{"compound": "aluminum nitride", "system": "substitutional Cr on the Al site, charge -2, spin 5/2, about C3v symmetry, nucleus: Al with 4 N at 1.81 to 1.92 Å, 3.09 Å from the atom with the most spin, mean of 6 alike", "method": "HSE06", "²⁷Al quadrupolar coupling constant [MHz]": -7.32, "quadrupolar asymmetry parameter ηQ": 0.20, "Voronoi spin population of the atom [electrons]": 0.034, "s-orbital spin population in the atom's PAW sphere [electrons]": 0.001, "p contribution to the site's PAW-sphere spin magnetisation [electrons]": 0.004, "d-orbital spin population in the atom's PAW sphere [electrons]": 0.005}
{"compound": "bixbyite indium(III) oxide", "space_group": "Ia-3", "system": "substitutional Zn on the In site paired with substitutional N on the O site, charge -1, spin 1/2, on the In site with 6 O at a mean 2.19 Å, about C1 symmetry, nucleus: In with 1 N at 2.11 Å and 5 O at 2.20 to 2.23 Å, 2.11 Å from the atom with the most spin", "method": "HSE06", "remark": "the isotropic part lacks core polarization", "¹¹⁵In hyperfine A-tensor eigenvalue with the smallest absolute value [MHz]": -219, "¹¹⁵In A-tensor principal component (middle in magnitude) [MHz]": -221, "principal ¹¹⁵In hyperfine coupling constant of largest magnitude [MHz]": -229}
{"compound": "Si2CN4", "space_group": "Aea2", "system": "Mo on C's site", "method": "HSE06", "remark": "a further charge may be stable", "most positive stable charge [e]": 2}
{"compound": "amorphous In-Ga-Zn oxide (In:Ga:Zn = 4:1:1)", "system": "Zn atom (bonded to 4 O; 3.78 Å from the defect) at an O vacancy holding two H (charge +2; as one H on metal and a hydroxyl; the missing O was bonded to 3 In; nearest metals In at 2.1 Å, In at 2.1 Å, In at 2.2 Å, In at 3.0 Å and In at 3.5 Å)", "method": "LAK on r²SCAN geometries", "remark": "such values missed their lab check; a learned potential made the glass; the structure isn't a minimum in HSE06", "electric quadrupole interaction constant C_Q(⁶⁷Zn) [MHz]": 22.5}
{"compound": "Al7BN8", "space_group": "Cm", "system": "substitutional K on the B site, ordered alloy", "method": "HSE06", "remark": "a charge may not be stable; the host's gap may be too narrow", "(4+/3+) level relative to the valence band maximum [eV]": 0.22, "(4+/3+) level's depth below the conduction band minimum [eV]": 4.83}
{"compound": "amorphous oxide with a metal composition of In:Ga:Zn = 1:1:4", "system": "Zn atom (bonded to 4 O; 3.40 Å from the defect) at an O vacancy holding one H (charge +1; as H on metal; the missing O was bonded to 2 Ga and 2 Zn; nearest metals Ga at 1.8 Å, Ga at 1.9 Å, Zn at 2.5 Å, Zn at 2.7 Å and Zn at 3.3 Å)", "method": "r²SCAN", "remark": "such values missed their lab check; a learned potential made the glass; includes a lasting rearrangement of the glass", "electric quadrupole interaction constant C_Q(⁶⁷Zn) [MHz]": 13.7, "ηQ": 0.53}
{"compound": "zirconium silicate", "space_group": "I4_1/amd", "system": "substitutional Sr on the Si site", "method": "r²SCAN", "strontium Bader net charge at a total defect charge of 0 [e]": 1.57, "strontium Bader net charge at a total defect charge of -2 [e]": 1.54}
{"compound": "individual Cl atom on a defect-free, free-standing trigonal prismatic (1H) WSe2 monolayer", "system": "at the saddle point for passage through the sheet", "method": "r²SCAN+rVV10", "remark": "bonds of the sheet break open; new bonds form within the sheet", "distance to the membrane center plane [angstrom]": 0.99, "Bader charge q on the Cl atom [e]": -0.49, "site-projected magnetic moment of Cl inside its PAW sphere [μB]": 0.00, "nearest-neighbor distance from guest Cl to sheet Se [angstrom]": 2.30, "nearest-neighbor distance from guest Cl to sheet W [angstrom]": 2.45, "max. atomic displacement (sheet) [angstrom]": 1.47}
{"compound": "4H-SiC", "space_group": "P63mc", "system": "B on C's site next to P on Si's site, 4H polytype, charge +1, spin 1/2, on the quasi-cubic site of C and the quasi-cubic site of Si, about C1 symmetry, nucleus: Si with 3 C at 1.87 to 1.90 Å and 1 B at 2.02 Å, 2.02 Å from the atom with the most spin", "method": "HSE06", "remark": "the isotropic part lacks core polarization", "Fermi-contact hyperfine coupling a for silicon-29 [MHz]": -3.25, "anisotropic ²⁹Si hyperfine constant b (A∥ = a + 2b) [MHz]": -16.3}
{"compound": "γ-InSe:Zn (R3m) with 6.25% of In replaced by Zn (1.1 × 10^21 cm^-3)", "system": "bulk layered crystal, periodic array of neutral dopants, site beside 3 Se and 1 In (in its layer's lower half, along z), at the undoped r2SCAN+rVV10 lattice, site symmetry 3m", "method": "r²SCAN+rVV10", "remark": "not checked against measurements; another form is close in energy, and other methods may prefer it", "⟨Δa/a⟩ expected on full cell relaxation [%]": -0.571, "(c − c₀)/c₀ expected on cell optimisation [%]": -2.006, "in-plane lattice strain (⊥ c) on relaxing the cell [%]": 0.147, "relative change in lattice parameter per unit dopant concentration [Å³]": -5.38, "calculated band gap change due to dopant-induced lattice strain alone [eV]": -0.131}
{"compound": "amorphous Hf2Si2O5N2", "system": "reaction Hf-O + HCl → Hf-Cl + H-O of one molecule with one Hf-O bond, at one 2.02 Å bond picked for a low transition state, with the attacked Hf bonded to 3 O and 2 N, and the leaving O to 1 Si and 1 Hf at an angle of 104° to the bond, at the transition state", "method": "r²SCAN+rVV10", "remark": "a learned potential made the glass; the attacked bond doesn't fully break", "Bader charge on the attacked Hf atom [e]": 2.53, "net Bader charge on the departing O [e]": -1.50, "atoms-in-molecules (AIM) net charge of the molecule's chlorine [e]": -0.38, "AIM charge on the hydrogen atom being transferred [e]": 0.39}
{"compound": "amorphous In-Ga mixed oxide with a molar In-to-Ga ratio of 2:1", "system": "O atom (bonded to 3 In and 1 Ga; 2.56 Å from the defect) at an O vacancy holding one H (charge -1; as H on metal; the missing O was bonded to 1 In and 2 Ga; nearest metals Ga at 1.7 Å, Ga at 1.9 Å, In at 1.9 Å, In at 3.2 Å and In at 3.3 Å)", "method": "r²SCAN", "remark": "not checked against measurements; a learned potential made the glass; it may ionize in a larger cell; metals trap two of the electrons, and in HSE06 such forms are almost never as stable as charge +1; without the cell's charged background, about 0.2 eV higher per unit of positive charge; with the core hole its sign may differ", "ΔEB(O 1s, initial state) with respect to the pristine-film O average [eV]": 0.40, "initial-state O 1s core-level binding energy shift relative to the same atom in the defect-free structure [eV]": -0.12}
{"compound": "amorphous Ga-Zn mixed oxide with a molar Ga-to-Zn ratio of 2:1", "system": "O atom (neighbours Ga at 1.85 Å (which has 5 O), Ga at 1.94 Å (5 O), Ga at 1.97 Å (5 O)), sample 2, generated by quenching, no defect introduced, smeared by 1 eV, energy axis anchored to the peak position measured for ZnO", "method": "LAK with a full core hole on r²SCAN geometries", "remark": "not checked against measurements; a learned potential made the glass", "O K-edge absorption intensity at the top of peak 1 of 3 (as a cross section) [Mb]": 1.21, "cross section at the 2nd of 3 maxima in the O K-edge NEXAFS [Mb]": 0.68, "O K-edge XANES intensity at the top of peak 3 of 3 (as a cross section) [Mb]": 0.62}
{"compound": "gas-phase ion-pair formation e⁻ + YCp2(SiH3) → YCp2⁺ + SiH3⁻ + e⁻", "method": "r²SCAN-D4//ωB97X-D3(BJ)", "remark": "not checked against measurements", "0 K thermochemical threshold energy [eV]": 6.16}
{"compound": "(101)-oriented alpha-cristobalite SiO2 with 4.9 Q3 Si-OH surface sites per nm²", "system": "band of the antisymmetric N-C stretch of CH3 bonded to N (3 modes per cell) at the reacting site after the step Ge-O-H* + Hf(NMe2)4 → Ge-O-Hf(NMe2)3* + HNMe2 (earlier: GeCl4 binds at O-H and loses Cl as HCl, then H2O replaces the grafted group's Cl with OH, releasing HCl (three times)), cell covering 1.6 square nanometres", "method": "rev-vdW-DF2", "remark": "the product may have lower forms", "average length of the stretching bonds [angstrom]": 1.458}
{"compound": "bare Ru(0001)", "system": "band of the skeletal bend at C bonded to O and W (mixed with the skeletal bend at W bonded to five C and four Ru; the higher in wavenumber of 2 such; 5 modes per cell) at the reacting site before the step W(CO)5* → W(CO)4* + CO* (earlier: W(CO)6 dissociates at its bond to CO), 1.0 nm² cell", "method": "r²SCAN+rVV10", "remark": "such values missed their lab check in r2SCAN+rVV10", "intensity-weighted mean harmonic frequency [cm^-1]": 513}
{"compound": "the aqueous reaction HF + SiH3(OH) → SiH2F(OH) + H2", "system": "undissociated molecules at 1 mol/L in pure water, no explicit solvent", "method": "LC-ωPBE-D3(BJ)/SMD//B3LYP-D4", "remark": "checked against only a few measurements; the continuum hydrates HF too weakly", "Gibbs free energy of reaction at 25 °C [kJ mol⁻¹]": -112.5}
{"compound": "Ag_Nb substitutional defect in amorphous Ni60Nb40", "system": "mean of the per-site values", "method": "RPBE on r²SCAN geometries", "remark": "not checked against measurements; a learned potential made the glass; only 2 sites gave a value", "formation energy of the substitutional atom, bulk Ag and Nb references [eV]": 0.86}
{"compound": "amorphous oxide with a metal composition of In:Ga:Zn = 5:1:3", "system": "In atom (bonded to 5 O at 2.05 to 2.38 Å), quenched structure 5, no defects", "method": "r²SCAN with semicore states", "remark": "such values missed their lab check, which had only other elements; a learned potential made the glass; the sign means little, as η is near 1", "¹¹⁵In NQCC (C_Q) [MHz]": -272}
{"compound": "RuF5 + CH3CH(CH3)OH → Ru(CH3CH(CH3)O)F4 + HF (protonolysis, gas phase)", "method": "ωB97M-V//ωB97X-D3(BJ)", "Eckart tunneling correction factor for the highest transition state at 100 °C": 1, "Eckart tunneling correction factor for the highest transition state at 200 °C": 1, "Eckart tunneling correction factor for the highest transition state at 300 °C": 1, "Eckart tunneling correction factor for the highest transition state at 400 °C": 1}
{"compound": "the reaction CCN* → CN* + C* on Ni/Si-terminated NiSi(111)", "method": "harmonic transition-state theory on optB88-vdW//rev-vdW-DF2", "remark": "the same calculation in rev-vdW-DF2 missed its lab check on barriers; the surface itself rearranges", "log10 kb (s⁻¹ per site, unit coverages) at 300 °C": 1.7}
{"compound": "Al3As4In", "space_group": "P-43m", "system": "interstitial Fe, ordered alloy", "method": "DD-RSH-CAM", "nearest-neighbour distance dNN of Fe (neighbour: As), charge +2 [angstrom]": 2.50, "nearest-neighbour distance dNN of Fe (neighbour: As), charge +1 [angstrom]": 2.40, "nearest-neighbour distance dNN of Fe (neighbour: As), charge 0 [angstrom]": 2.46}
{"compound": "Si(110) covered with hydrogen except at the reacting site", "system": "band of the antisymmetric deformation of SiH3 bonded to Si (mixed with the antisymmetric deformation of SiH3 bonded to Ge; 2 modes per cell) at the reacting site after the step Si2H6(g) → SiH3* + SiH3* (at two bonded surface atoms (bare Si and bare Ge)), cell covering 1.3 square nanometres", "method": "r²SCAN+rVV10", "remark": "the product may have lower forms", "intensity-weighted mean harmonic frequency [cm^-1]": 928, "harmonic frequency of the deuterated isotopologue (D replacing H) [cm^-1]": 666}
{"compound": "a-GeO2", "system": "one H2O molecule, most favorable site in one cell, center to nearest glass atom 2.5 Å before insertion, shortest contact after insertion 2.04 Å for H–O, no thermal motion", "method": "r²SCAN+rVV10", "remark": "a learned potential made the glass", "q_Bader(molecule) [e]": 0.09, "maximum intramolecular bond distance [angstrom]": 0.985, "maximum atomic displacement of the glass [angstrom]": 0.48, "glass strain energy [eV]": 0.68}
{"compound": "iridium monosilicide", "space_group": "Pnma", "system": "F bound to the Si vacancy, F neighboring 4 Ir, incl. Si vacancy formation, μ_F from F2(g), μ_Si from pure Si", "method": "r²SCAN+rVV10 on rescaled r²SCAN geometries", "remark": "not checked against measurements", "solution energy E_sol excluding zero-point energy [eV]": 1.81, "ZPE-corrected solution energy (ZPE from r2SCAN) [eV]": 1.81}
{"compound": "baddeleyite (zirconium dioxide)", "system": "O self-interstitial paired with substitutional Ge on the Zr site, charge +1, spin 1/2, about C1 symmetry, nucleus: O with 1 O at 1.32 Å and 2 Zr at 2.21 to 2.84 Å, part of the defect and with the most spin", "method": "DD-PBE0 on HSE06 geometries", "isotropic ¹⁷O hyperfine constant A_iso [MHz]": -34.3, "¹⁷O dipolar hyperfine coupling T (A∥ = a_iso + 2T) [MHz]": -80.8, "Voronoi spin population of the atom [electrons]": 0.456}
{"compound": "SiO2-covered Si(001)", "system": "Si dangling bond (backed by three O) with Al in place of the Si (charge 0; 3.2 Å into the amorphous SiO2 from the interface; nearest its centre are Al at 0.0 Å, O at 1.7 Å and O at 1.7 Å) in a stack", "method": "PBEsol on HSE06 geometries", "remark": "atoms' shifts narrowly missed their lab check; one small model of the interface", "defect-induced chemical shift of the oxygen 1s binding energy (initial state, one atom, lower-valued of 2 environments at 4.0 Å from the defect centre) [eV]": -0.04, "defect-induced initial-state O 1s binding-energy shift for one atom 4.0 Å from the defect center (higher-valued of 2 site types at that distance) [eV]": 0.02}
{"compound": "shorted capacitor of wurtzite Al0.67Sc0.33N (0001) on Pt(111) and under Ti(0001)", "system": "8 cation planes thick, ordered alloy with zigzag chains of the rarer cation, fcc Pt and hcp Ti strained to fit the film, single domain, polarized toward the top interface, planes counted from the interface that the polarization points away from", "method": "r²SCAN+rVV10", "remark": "not checked against measurements; an electrode reconstructed; an interface reacted", "Fermi-level density of states of cation layer 7 [per eV per cation]": 0.031, "Fermi-level density of states of cation layer 8 [per eV per cation]": 0.12}
{"compound": "amorphous oxide with a metal composition of In:Ga:Zn = 2:1:2", "system": "O atom (bonded to 1 In, 1 Ga and 2 Zn; 3.24 Å from the defect) at interstitial H (charge -1; as H on metal; nearest metals In at 1.8 Å, Zn at 1.9 Å, Ga at 2.7 Å, Zn at 2.8 Å and In at 3.6 Å)", "method": "LAK on r²SCAN geometries", "remark": "such values missed their lab check; a learned potential made the glass; usually not the lowest form at this charge; includes a lasting rearrangement of the glass", "¹⁷O quadrupole coupling constant (C_Q) [MHz]": -3.76}
{"compound": "solid Al2(C6H15OSi)4H2 (C6H15OSi has SMILES CC(C)(C)[Si](C)(C)[O-])", "system": "molecular crystal, space group Pbcn, 4 formula units per primitive cell", "method": "rev-vdW-DF2", "crystal density [g/cm^3]": 1.066, "min(a, b, c) [angstrom]": 10.273, "median of the three unit-cell edge lengths [angstrom]": 15.940, "lattice constant along the longest cell axis [angstrom]": 22.120}
{"compound": "tantalum carbide", "space_group": "Fm-3m", "system": "freestanding 2.23 nm (100) film, 10-atomic-layer film with current flowing along [011] at 300 K", "method": "RPBE on rescaled r²SCAN geometries", "remark": "not checked against measurements", "ballistic electrical conductance per unit transverse length [G₀/nm]": 28.9, "area-normalized ballistic conductance [×10¹⁵ S/m²]": 0.997, "per-area ballistic conductance ratio (G/A)/(G/A)_bulk": 0.942, "electrical conductivity normalized to the bulk value for the same constant relaxation time": 0.857}
{"compound": "the aqueous cleavage of the Si-Ge bond of SiH(OH)2-GeH3 (a cluster model of SiGe) by OH⁻ with N(CH3)4⁺", "system": "3 further explicit waters, etchant at 1 mol/L, its parts already together, associative path", "method": "ωB97M-V/SMD//B3LYP-D4", "remark": "this method missed its lab check", "relative electronic energy of the pre-reactive complex (separated reactants set to zero) [kJ mol⁻¹]": -90.2, "electronic energy of the first saddle point (Si–O bond making with 2 H transfers) relative to the separated-reactant asymptote [kJ mol⁻¹]": -35.0, "electronic energy of intermediate 1 (adduct) referenced to the infinitely separated reactants [kJ mol⁻¹]": -77.1, "Eel(TS2, Si–Ge cleavage) − Eel(separated reactants) [kJ mol⁻¹]": -76.7, "electronic energy of IM2 (bond cleaved, new group attached to the centre) with respect to the isolated reactants [kJ mol⁻¹]": -121.7, "electronic energy of TS3 (H transfer) relative to the separated reactants [kJ mol⁻¹]": -85.0}